Simulation summary

## Bi4Mg3Te9 [C2/m], (310) surface
r2SCAN+rVV10 results
surface energy: 0.42 J m-2

## Rh4Zn2SnGe(100) surface [P4/mmm, No. 123]
r2SCAN+rVV10 results
surface energy: 1.79 J m-2

## MgSc8(SH)6S10 [C2], (010) surface
r²SCAN results
surface energy: 0.47 J m-2

## Lu2Re3Al(10-12) surface [P63/mmc, No. 194]
r²SCAN results
surface energy: 2.33 J m-2

## Pd3Cu2Au4Sn(131) surface [Cmmm, No. 65]
r2SCAN+rVV10 results
surface energy: 1.51 J m-2

## Mo3Si4(112) surface [I4/mmm, No. 139]
r²SCAN results
surface energy: 2.42 J m-2

## TiZnGa2(212) surface [P4/mmm, No. 123]
r2SCAN+rVV10 results
surface energy: 1.66 J m-2

## Ti3GeO8(111) surface [C222, No. 21]
r²SCAN results
surface energy: 0.83 J m-2

## Nb2S(20-21) surface [P63/mmc, No. 194]
r2SCAN+D4 results
surface energy: 1.74 J m-2

## NaWO3(101) surface [Pnma, No. 62]
r²SCAN results
surface energy: 1.21 J m-2

## NdCo9Si4(110) surface [I4/mcm, No. 140]
r²SCAN results
surface energy: 2.20 J m-2

## LiCrTe2(10-11) surface [P-3m1, No. 164]
r²SCAN results
surface energy: 0.47 J m-2